Simulation summary

methylated amorphous SiO2 (a model of SiOCH), with 2.8 Si-CH3 and 1.4 OH per nm², reaction OH* + iPrOH → OiPr* + H2O (iPrOH = isopropanol), 1.45 nm² cell / optB88-vdW//r²SCAN+rVV10 (remark: r2SCAN+rVV10 missed its lab check on barriers; one patch of a glass that a learned potential made; the slab may have a lower form) / activation energy Ea referenced to the adsorbed state 1.35 eV / ΔE‡ relative to the separated reactants 0.39 eV
otherwise clean Si(001)-2x1 strained in plane by +1.5%, reaction PH2* → PH* + H* (decomposition of an adsorbed fragment; the group's H moves to a surface Si atom that is two bonds from its site, and its P atom bonds to a surface Si atom that is bonded to its site) at the two atoms of one dimer (Si-PH2 and Si-H), surface supercell of 2.44 nm² / HSE06-D3(BJ)//r²SCAN+rVV10 (remark: r2SCAN+rVV10 missed its lab check on barriers; a bare dimer is flat rather than buckled in some state; a spin crossing wasn't calculated; on this stretched face a flat dimer may be lower) / reaction barrier 1.01 eV / activation energy of the reverse reaction 1.21 eV
otherwise H-covered Si(001) with a (2×1) reconstruction, reaction SiH3Cl(g) → SiH2Cl* + H* (dissociative adsorption; SiH2Cl goes to the Ge atom and H to the Si atom) at the two atoms of one dimer (bare Si and bare Ge), surface supercell of 2.36 nm² / r²SCAN+rVV10 (remark: this method missed its lab check on barriers) / Ea (relative to the adsorbed state) 0.14 eV / ΔETS with reactants at infinite separation as reference -0.31 eV / activation energy of the reverse reaction 1.87 eV